ordered Ge0.25Si0.75O2 [P3221] was studied in r2SCAN, where its elastic shear modulus equals 39 GPa and its Young modulus equals 90 GPa.
Cs2Ru8Ir4Al7Ge3Si2 [P4mm] was studied in r2SCAN+rVV10, where its elastic shear modulus equals 55 GPa and its Young modulus equals 133 GPa.
Within r2SCAN, Li2In [Cmcm] is found to have an elastic shear modulus of 23 GPa and a Young modulus of 55 GPa.
Within r2SCAN, ordered Cs0.5K0.5AlSi [P4mm] is found to have an elastic shear modulus of 11 GPa and a Young modulus of 27 GPa.
Within r2SCAN+rVV10, K8FeSb7S16 [P-1] is found to have an elastic shear modulus of 9 GPa and a Young modulus of 23 GPa.
Sr12Ga8Al6O32Te [I-4] was studied in r2SCAN, where its elastic shear modulus equals 46 GPa and its Young modulus equals 118 GPa.
Cs2Ni3PdTe4 [C222] was studied in r2SCAN, where its elastic shear modulus equals 21 GPa and its Young modulus equals 52 GPa.
Within r2SCAN, Ta5CN4 [P63/mmc] is found to have an elastic shear modulus of 237 GPa and a Young modulus of 580 GPa.
Within r2SCAN, Ti2CuGa5 [P4/mmm] is found to have an elastic shear modulus of 75 GPa and a Young modulus of 187 GPa.
Zr2Au2N [R-3m] was studied in r2SCAN, where its elastic shear modulus equals 64 GPa and its Young modulus equals 168 GPa.
Within r2SCAN, Zr2N2Te [P63/mmc] is found to have an elastic shear modulus of 66 GPa and a Young modulus of 172 GPa.
Within r2SCAN, ordered Ba1.5Sr0.5Ge [Pmc21] is found to have an elastic shear modulus of 14 GPa and a Young modulus of 36 GPa.
Within r2SCAN+rVV10, WSi2N4 [P63/mmc] is found to have an elastic shear modulus of 102 GPa and a Young modulus of 247 GPa.
Cs3Ga13As10 [R-3] was studied in r2SCAN+rVV10, where its elastic shear modulus equals 42 GPa and its Young modulus equals 101 GPa.
Within r2SCAN, Zr6Ga2C [P21/c] is found to have an elastic shear modulus of 53 GPa and a Young modulus of 137 GPa.
Th2CBr [R-3m] was studied in r2SCAN+rVV10, where its elastic shear modulus equals 46 GPa and its Young modulus equals 116 GPa.
GaAlO3 [Pna21] was studied in r2SCAN, where its elastic shear modulus equals 134 GPa and its Young modulus equals 340 GPa.
Within r2SCAN, LiMgRhSi [F-43m] is found to have an elastic shear modulus of 48 GPa and a Young modulus of 126 GPa.
ordered Sn0.25Ge0.5Si0.25 [I-42d] was studied in r2SCAN+rVV10, where its elastic shear modulus equals 49 GPa and its Young modulus equals 119 GPa.
Zr3AlSi5 [Cmcm] was studied in r2SCAN, where its elastic shear modulus equals 97 GPa and its Young modulus equals 233 GPa.
Within r2SCAN, NbP2 [C2/m] is found to have an elastic shear modulus of 111 GPa and a Young modulus of 271 GPa.
Within r2SCAN+rVV10, RbYHf2O6 [P4/mmm] is found to have an elastic shear modulus of 28 GPa and a Young modulus of 75 GPa.
RbCdAs [P4/nmm] was studied in r2SCAN, where its elastic shear modulus equals 15 GPa and its Young modulus equals 38 GPa.
Within r2SCAN, CsBaSrLaMg8Al8N16 [I-4] is found to have an elastic shear modulus of 86 GPa and a Young modulus of 212 GPa.